DFT results

Within TASK, an O vacancy near the interface of GeO2 on Ge(111) (3.0 Å into the amorphous GeO2 from interface 1, at a site bonded to 2 Ge) (remark: one site in one model; shallow levels aren't counted) is found to have a stable charge across the gap of Ge of 0.00 e.